Compound	Space group	Case	Method	Remark	Highest zone-center phonon frequency [cm⁻¹]
Nb2V3Al	R-3m	+2.4% biaxial strain in the (11-20) plane, other dimensions held	PET-OMAD-S (machine-learned potential)	without LO-TO splitting	400
rhombohedral MgBi2Te4	R-3m, no. 166	+2.4% [0001]/[1-100] shear strain	GFN1-xTB (tight binding)	without LO-TO splitting	261